Computed values

Zr₃Zn₃N [Fd3̄m, no. 227], at 600 K / r²SCAN / cubic forces at classical thermal displacements percent of harmonic: 21 / four phonon percent of heat carrying phonons scattering: 13 / tunnelling percent of conductivity: 13
Na₃Ca₂TaO₆ [Fddd, no. 70], at 300 K / r²SCAN / cubic forces at classical thermal displacements percent of harmonic: 17 / four phonon percent of heat carrying phonons scattering: 9 / tunnelling percent of conductivity: 9
Sr4MnTiO8 [Cmmm], at 300 K / r2SCAN+U / cubic forces at classical thermal displacements percent of harmonic: 13 / four phonon percent of heat carrying phonons scattering: 7 / tunnelling percent of conductivity: 6
alpha-MgH2 [P42/mnm], at 300 K / r²SCAN / cubic forces at classical thermal displacements percent of harmonic: 20 / four phonon percent of heat carrying phonons scattering: 5 / tunnelling percent of conductivity: 0.00